DFT results

| formula | space group | method | result |
|---|---|---|---|
| H2 O3 P1 Rb1 Se1 | Cm | HSE | theoretical band gap 5.11 eV |
| Co1 Cu1 Mn1 O4 | C2221 | r²SCAN | mean spins with what they induce (Cu) 0.92 μB; mean spins with what they induce (Mn) 2.93 μB |